Computed values

- rock-salt scandium mononitride (Fm-3m), (001) in-plane biaxial strain of +0.75%: SevenNet-l3i5 (machine-learned potential) total energy per atom referenced to zero strain 1.638 meV/atom, mean biaxial stress (tension positive) 2.985 GPa